Simulation summary

Compound	Space group	Case	Theory	Remark	Result
MgCd3Se2S2	Cmm2	-	WC	doubtful: it includes the strain energy of another functional's geometry	energy of mixing from MgCd3S4 and MgCd3Se4 in the P-43m structure 5.793 meV/atom
RbKCaH₄	I4mm	+5.4% shear strain between [001] and [100]	PBEsol+D3(BJ)	-	energy relative to the unstrained cell 1.910 meV/atom; shear stress 0.602 GPa
Sr2Ge3Al	P-6m2	-	r2SCAN-L	-	volume 25.4 Å³ per atom
HfIn2Sn	I-4m2	-	HISS	-	volume 22.1 Å³ per atom